First-principles data

crystal  case  functional  remark  result
protolysis reaction ScCl<sub>3</sub>(g) + CH<sub>3</sub>C(O)OH(g) → Sc(CH<sub>3</sub>C(O)O)Cl<sub>2</sub>(g) + HCl(g)  -  transition-state theory with Eckart tunneling on PBE0-D3(BJ)//ωB97X-D3(BJ)  the same calculation in ωB97M-V missed its lab check on rates; in ωB97M-V at 300 °C it's limited by collisions, so only an upper bound; overstated, as the saddle lies below the reactants  log10 of the rate constant in cm³ molecule⁻¹ s⁻¹ (100 °C, high-pressure limit) -9.5; log10 of the rate constant in cm³ molecule⁻¹ s⁻¹ (200 °C, high-pressure limit) -9.4; log10 of the rate constant in cm³ molecule⁻¹ s⁻¹ (300 °C, high-pressure limit) -9.4; log10 of the rate constant in cm³ molecule⁻¹ s⁻¹ (400 °C, high-pressure limit) -9.4
the aqueous equilibrium [Fe(C3H2O4)(H2O)4] ⇌ [Fe(C3H2O4)(OH)(H2O)3]⁻ + H⁺  ligand, in any protonation state: malonate  ωB97M-V/SMD//B3LYP-D4 with 12 explicit outer waters  this method missed its lab check; the method's mean absolute error on like measurements is 1.6 log units  pKa at 25 °C 9.6; standard Gibbs energy of reaction at 25 °C 54.8 kJ/mol
aqueous cleavage of the Si-O bond of Si(OSi(OH)3)2(OH)-OSi(OH)3 (a cluster model of SiO2) by H3PO4  3 further explicit waters, etchant at 1 mol/L, associative path  ωB97M-V/C-PCM//B3LYP-D4  this method missed its lab check  Gibbs energy of the reactant complex relative to the separated reactants (25 °C) 3.2 kJ/mol; Gibbs energy of the first transition state relative to the separated reactants (Si-O forms, 25 °C) 69.4 kJ/mol; Gibbs energy of the first intermediate relative to the separated reactants (adduct, 25 °C) 60.7 kJ/mol; Gibbs energy of the second transition state relative to the separated reactants (H transfer, 25 °C) 62.3 kJ/mol; Gibbs energy of the second intermediate relative to the separated reactants (adduct, 25 °C) 50.4 kJ/mol; Gibbs energy of the third transition state relative to the separated reactants (Si-O breaks, 25 °C) 52.9 kJ/mol
amorphous indium-zinc oxide (2:1 In:Zn)  15 non-hydroxyl O atoms (those within 4 Å of the defect) at an O vacancy holding two H (charge +2; as one H on metal and a hydroxyl; the missing O was bonded to 3 In and 1 Zn; nearest metals In at 2.1 Å, In at 2.1 Å, In at 2.6 Å, Zn at 2.9 Å and In at 3.2 Å)  r2SCAN  not checked against measurements; a learned potential made the glass; without the cell's charged background, about 0.2 eV higher per unit of positive charge  mean initial-state O 1s binding-energy shift (relative to the same atoms without the defect) 0.19 eV